Simulation summary

| Crystal | Space group | Case | Method | Remark | Result |
|---|---|---|---|---|---|
| RhCo7 | P-6m2 | biaxial ε_∥ = +2.4%, (11-20) plane | PET-OMat-S (machine-learned potential) | - | strain energy 13.18 meV atom⁻¹; mean in-plane normal stress in the tension-positive convention 7.704 GPa |
| SnGeSe2 | C2/m | +2% uniaxial strain along [0001], other dimensions held | DFT (PBEsol) | - | strain energy 2.589 meV atom⁻¹; uniaxial stress (tension positive) 1.867 GPa |
| Cr3WTi2C6 | C2/m | [010] axis strained by -4.5%, remaining dimensions unchanged | BEEF-vdW | doubtful | strain energy 27.80 meV atom⁻¹; uniaxial stress (tension positive) -22.04 GPa |
| ordered In2Al0.5Ga2.5As4Bi | C2 | shear strain of +1.5% between the [010] and [100] directions | r2SCAN meta-GGA | - | strain energy 0.778 meV atom⁻¹; shearing stress (τ) 0.620 GPa |
| Cd3Be2Se4Te | R3m | +3% uniaxial strain along [0001] | PET-OMat-S (machine-learned potential) | - | strain energy 5.805 meV atom⁻¹; uniaxial stress (tension positive) 2.400 GPa |
| BaAg2GeSe3S | Cm | biaxial ε_∥ = +0.75%, (010) plane | PET-MAD-S 1.6 (machine-learned potential) | - | strain energy 0.603 meV atom⁻¹; mean in-plane normal stress in the tension-positive convention 0.477 GPa |
| BaHfSb2O8 | C2/m | biaxial ε_∥ = -0.75%, (001) plane | MACE-MPA-0+D3(BJ) (machine-learned potential) | - | strain energy 0.596 meV atom⁻¹; mean in-plane normal stress in the tension-positive convention -0.748 GPa |
| FeSi-type ruthenium monosilicide | - | biaxial ε_∥ = +1.5%, (111) plane | DFT (PBEsol) | - | strain energy 8.272 meV atom⁻¹; mean in-plane normal stress in the tension-positive convention 6.722 GPa |
| ditantalum boride | I4/mcm | +3% [100] uniaxial strain | PET-OMat-S (machine-learned potential) | - | strain energy 15.65 meV atom⁻¹; uniaxial stress (tension positive) 11.95 GPa |
| TaNb2Mo2W6 | Cm | biaxial ε_∥ = -1%, (100) plane | SevenNet-0 (machine-learned potential) | - | strain energy 2.279 meV atom⁻¹; mean in-plane normal stress in the tension-positive convention -2.168 GPa |
| MnFeNi2 | Pmmm | [001] axis strained by +3%, remaining dimensions unchanged | MEAM (force field) | not the ground state | strain energy 7.998 meV atom⁻¹; uniaxial stress (tension positive) 6.997 GPa |
| Pt2Al | Pmma | biaxial ε_∥ = -2%, (100) plane | MACE-MPA-0 (machine-learned potential) | - | strain energy 13.01 meV atom⁻¹; mean in-plane normal stress in the tension-positive convention -7.027 GPa |
| cubic perovskite LAO | - | biaxial ε_∥ = +2%, (001) plane | DFT-LDA | - | strain energy 10.09 meV atom⁻¹; mean in-plane normal stress in the tension-positive convention 7.822 GPa |
| Ag2ZnSiSSe3 | Cm | -1.2% biaxial strain in the (001) plane | r2SCAN meta-GGA | - | strain energy 1.190 meV atom⁻¹; mean in-plane normal stress in the tension-positive convention -0.372 GPa |
| CsPbInCl6 | P312 | +1.5% biaxial strain in the (0001) plane, other dimensions held | DFT (PBEsol) | - | strain energy 1.842 meV atom⁻¹; mean in-plane normal stress in the tension-positive convention 0.588 GPa |
| ordered RbTa0.5Nb0.5O3 | Imm2 | shear strain of +1.12% between the [010] and [100] directions | PET-MAD-S 1.6 (machine-learned potential) | - | strain energy 0.528 meV atom⁻¹; shearing stress (τ) 1.102 GPa |
| stannite Cu2HgSnSe4 | I-42m | +2.4% biaxial strain in the (001) plane, other dimensions held | DFT (PBEsol) | - | strain energy 10.56 meV atom⁻¹; mean in-plane normal stress in the tension-positive convention 2.868 GPa |
| ZrTe5 | Cmcm | +1.5% shear strain between [001] and [010] | SCAN+rVV10 | - | strain energy 0.035 meV atom⁻¹; shearing stress (τ) 0.015 GPa |
| Ba3BiAs4 | Immm | +1.5% [001] uniaxial strain | r2SCAN meta-GGA | - | strain energy 1.015 meV atom⁻¹; uniaxial stress (tension positive) 0.698 GPa |
| wurtzite ZnTe | P63mc | +2% uniaxial strain along [11-20], other dimensions held | Stillinger-Weber (force field) | - | strain energy 2.874 meV atom⁻¹; uniaxial stress (tension positive) 1.657 GPa |
| InAlSe3 | Cmc21 | +1.5% biaxial strain in the (010) plane | PET-OMAD-S+D3(BJ) (machine-learned potential) | - | strain energy 3.558 meV atom⁻¹; mean in-plane normal stress in the tension-positive convention 1.555 GPa |
| tin | Cmcm | (001) plane strained biaxially by +3%, remaining dimensions unchanged | PET-MAD-S 1.6 (machine-learned potential) | - | strain energy 17.26 meV atom⁻¹; mean in-plane normal stress in the tension-positive convention 2.272 GPa |
| wurtzite CdS | P63mc | +2% biaxial strain in the (10-10) plane, other dimensions held | Stillinger-Weber (force field) | - | strain energy 9.076 meV atom⁻¹; mean in-plane normal stress in the tension-positive convention 2.797 GPa |
| lithium trisilicate | Pbcm | +1.6% [100] uniaxial strain | r2SCAN meta-GGA | - | strain energy 0.835 meV atom⁻¹; uniaxial stress (tension positive) 1.404 GPa |